We ran PET-OMAD-S (machine-learned potential) on Br2PtSb2Zr (Pm) (remark: doubtful: it includes the strain energy of another functional's geometry) and found that its enthalpy of formation is -0.57 eV/atom. When TiSiC2 (P3m1) is calculated with MS2 (remark: doubtful: it includes the strain energy of another functional's geometry), the enthalpy of formation is -0.09 eV/atom. When Al3Ni2Pt (Cmmm) is calculated with PET-OMat-S (machine-learned potential), the enthalpy of formation is -0.74 eV/atom. When AlIn3N6Sc2 (C2/m) is calculated with r²SCAN, the enthalpy of formation is -0.87 eV/atom.